Simulation summary

[r²SCAN+rVV10] a-SiOₓ (x = 1.5, Si44O66 model), reaction Si-Si + H2O → Si-OH + H-Si of one molecule with one Si-Si bond, lowest found in a search over such bonds (remark: this method missed its lab check on reaction energies; the glass is a bond-switching model): reaction energy relative to the gas-phase molecule and the pristine glass (negative = exothermic) = -1.50 eV
[r²SCAN+rVV10//rev-vdW-DF2] the reaction AlHCl* → AlH* + Cl* on W(110) (remark: this method puts whole depositions too far uphill): reaction energy for separately adsorbed reactants and products = 0.03 eV
[rev-vdW-DF2 on r²SCAN+rVV10 geometries] TiO2 in non-crystalline form, reaction Ti-O + H2 → Ti-H + H-O of one molecule with one Ti-O bond, at one 1.82 Å bond picked for a low product, with the attacked Ti bonded to 5 O, and the leaving O to 2 Ti at an angle of 146° to the bond (remark: the same calculation in r2SCAN+rVV10 missed its lab check on reaction energies; a learned potential made the glass; other bonds change too; the search is unsure in glasses with a metal; reducing the cations instead may be far more favourable; the attacked bond doesn't fully break): reaction energy relative to the gas-phase molecule and the pristine glass (negative = exothermic) = 0.50 eV
[rev-vdW-DF2] breakdown of CHCCHC already adsorbed on nickel (111) into CCHC* and CH* (remark: not checked against measurements): reaction energy for separately adsorbed reactants and products = 0.42 eV
[HSE06-D3(BJ)//r²SCAN+rVV10] model native oxide of Mo: a-MoO3, 4.1 OH nm⁻², reaction O-H* + Hf(NMe2)4 → O-Hf(NMe2)3* + HNMe2 (Hf(NMe2)4 = tetrakis(dimethylamido)hafnium) at a full inhibitor layer of aniline (bound by aniline + OH* → C6H6N* + H2O; 2.7 per nm²), 1.46 nm² cell (remark: not checked against measurements; one patch of a glass that a learned potential made): ΔE_rxn (separated reactants → adsorbed products) = -3.04 eV
[r²SCAN+rVV10//rev-vdW-DF2] dissociation of Ru(acac)2* into Ru(CH3C(O)CHC(CH2)O)(acac)* and H* on the Ru(10-15) surface, acac: acetylacetonate (remark: this method puts whole depositions too far uphill): reaction energy for separately adsorbed reactants and products = -0.84 eV
[optB88-vdW//r²SCAN+rVV10] amorphous SiO2 with 4.1 OH per nm², carrying the product of O-H* + Mo(C6H6)2 → O-Mo(C6H6)(C6H6·H)*, reaction Mo(C6H6)(C6H6·H)* + H2 → MoH(C6H6)* + C6H6·H2, 1.45 nm² cell (remark: not checked against measurements; one patch of a glass that a learned potential made; the precursor's own reaction is doubtful; the slab has a lower form): ΔE_rxn (separated reactants → adsorbed products) = 0.29 eV, reaction energy between isolated reactants and isolated products = 1.72 eV, E_des of the gaseous product = 1.43 eV
[HSE06-D3(BJ)//r²SCAN+rVV10] AlN(0001) with a mixed 3:1 NH2:NH3 termination, one group on every top Al atom, reaction N-H* + Ru(EtCp)(dmpd) → N-Ru(dmpd)* + EtCpH (Ru(EtCp)(dmpd) = (2,4-dimethylpentadienyl)(ethylcyclopentadienyl)ruthenium), 1.00 nm² cell (remark: not checked against measurements; the polar slab has an unscreened field): ΔE_rxn (separated reactants → adsorbed products) = 2.57 eV, reaction energy between isolated reactants and isolated products = 3.79 eV, reaction energy between isolated reactants and isolated products, surface annealed = 0.51 eV, E_des of the gaseous product = 1.21 eV
[r²SCAN+rVV10] Mo(110) (clean surface), reaction Ta(NtBu)(NMe2)3 → Ta(NtBu)(NMe2)2* + NMe2* (Ta(NtBu)(NMe2)3 = (tert-butylimido)tris(dimethylamido)tantalum), 1.12 nm² cell (remark: not checked against measurements): ΔE_rxn (separated reactants → adsorbed products) = -4.50 eV
[RPBE//rev-vdW-DF2] the reaction Ir(CH2CHCHCH2)(Cp)* → Ir(CH2CHCCH2)(Cp)* + H* on Ir(211) (remark: this method puts whole depositions too far uphill): reaction energy for separately adsorbed reactants and products = -1.40 eV
[rev-vdW-DF2] splitting of chemisorbed Ti(CH3)Cl2 into adsorbed Ti(CH3)Cl and a chlorine adatom on Al-terminated Al3Ti(110) (remark: this method puts whole depositions too far uphill): reaction energy for separately adsorbed reactants and products = 0.36 eV
[RPBE//rev-vdW-DF2] CCC_ads → C2_ads + C_ads on RhSi(011) (MnP prototype, Si surface termination, Miller indices for b < a < c) (remark: not checked against measurements): reaction energy for separately adsorbed reactants and products = 0.76 eV
[r²SCAN+rVV10//rev-vdW-DF2] elementary step HCOOH* + * → COOH* + H* on Cu(111) (remark: not checked against measurements): reaction energy for separately adsorbed reactants and products = 0.19 eV
[rev-vdW-DF2//r²SCAN+rVV10] Rh(111) (clean surface), reaction MoCl5 → MoCl4* + Cl*, 0.99 nm² cell (remark: not checked against measurements; its electronic state is in doubt; r2SCAN+rVV10's magnetism here may be an artefact): reaction energy from the separated reactants to the adsorbed products, with the surface annealed = -4.59 eV
[optB88-vdW//rev-vdW-DF2] elementary step IrH(PF3)2* → IrH(PF3)* + PF3* on IrAl(110) with mixed Al/Ir termination (remark: this method puts whole depositions too far uphill): reaction energy for separately adsorbed reactants and products = -0.41 eV
[rev-vdW-DF2//r²SCAN+rVV10] amorphous Si3N4 with 4.3 NH2 and 4.3 NH per nm², carrying the product of Mo(C6H6)2 → Mo(C6H6)* + C6H6, reaction Mo(C6H6)* + H2 → MoH(C6H6)* + H* (with that H on an atom that held the fragment, with further changes of bonds), 1.16 nm² cell (remark: not checked against measurements; its edge-sharing tetrahedra may be unusually reactive; one patch of a glass that a learned potential made; other bonds change too; the precursor's own reaction is doubtful; the slab has a lower form): ΔE_rxn (separated reactants → adsorbed products) = -0.08 eV
[r²SCAN on r²SCAN+rVV10 geometries] amorphous organosilica (SiCOH) with a quarter of its siloxane linkages replaced by Si-CH2-Si (represented by Si32C16O48H32), reaction Si-C + NH3 → Si-NH2 + H-C of one molecule with one Si-C bond, lowest found in a search over such bonds (remark: the same calculation in r2SCAN+rVV10 missed its lab check on reaction energies; the glass is a bond-switching model): reaction energy relative to the gas-phase molecule and the pristine glass (negative = exothermic) = -0.46 eV
[r²SCAN+rVV10] Si0.5Ge0.5(100)-(2×1), with one H on each dimer atom, etch step (*Si)GeH3 + *Si-H → *Si + *Si + GeH4(g) (GeH4 leaving, with a neighbour's H; once the site has reacted with 2 H2), at the Ge that starts bonded to H at 1.53, H at 1.53, H at 1.54 and Si at 2.39 Å, whose 2.39 Å bond breaks, 1.22 nm² cell (remark: this method missed its lab check on desorption; may include the relief of strain in an etched pit; one random arrangement of the alloy): reaction energy to separated products = 1.95 eV, desorption energy E_des of the volatile product = 0.26 eV
[optB88-vdW//r²SCAN+rVV10] amorphous WO3 slab with a surface OH density of 4.1 per nm², modeling the native oxide on tungsten, reaction O-[C3H9Si]* + Hf(NMe2)4 → O-Hf(NMe2)3* + [C3H9Si]NMe2 (Hf(NMe2)4 = tetrakis(dimethylamido)hafnium) at a full inhibitor layer of (dimethylamino)trimethylsilane (bound by SiMe3(NMe2) + H* → SiC3H9* + C2H7N; 2.7 per nm²), 1.46 nm² cell (remark: not checked against measurements; a surface atom is drawn up, over an unknown barrier; one patch of a glass that a learned potential made): ΔE_rxn (separated reactants → adsorbed products) = 0.20 eV, reaction energy between isolated reactants and isolated products = 0.41 eV
[r²SCAN+rVV10] bare TiN(100), reaction BuSH → SH* + C4H9* (BuSH = butanethiol), 1.16 nm² cell (remark: not checked against measurements): ΔE_rxn (separated reactants → adsorbed products) = -1.64 eV
[r²SCAN+rVV10] Si(100)-(2×1):Cl with one Cl on each dimer atom, etch step (*Si)SiCl3 → *SiCl + SiCl2(g) (SiCl2 leaving; once the site has reacted with 2 HCl), 1.18 nm² cell (remark: this method missed its lab check on desorption; includes the strain of a crowded layer): reaction energy to the separated products = 1.40 eV, desorption energy of the volatile product = 0.39 eV
[rev-vdW-DF2//r²SCAN+rVV10] adsorbate-free GaN(10-10), etch step (*N)2(*NCl)GaCl → the surface without it + GaCl(g) (GaCl leaving; once the site has reacted with 1 Cl2), 0.99 nm² cell (remark: not checked against measurements; it's only for a move to another site; the product is barely a minimum): reaction energy (to the adsorbed products, before desorption) = 3.15 eV
[r²SCAN+rVV10//rev-vdW-DF2] the reaction CH* → C* + H* on Ni/Si-terminated NiSi(111) (remark: not checked against measurements; the surface itself rearranges): reaction energy for separately adsorbed reactants and products = 0.24 eV
[rev-vdW-DF2 on r²SCAN+rVV10 geometries] OH-containing amorphous SiO2 (OH/Si molar ratio 1/6, cell composition Si36O75H6), reaction Si-O + HF → Si-F + H-O of one molecule with one Si-O bond, mean over 3 typical bonds (remark: the same calculation in r2SCAN+rVV10 missed its lab check on reaction energies; the glass is a bond-switching model; at some sites the attacked bond doesn't fully break): reaction energy relative to the gas-phase molecule and the pristine glass (negative = exothermic) = 0.04 eV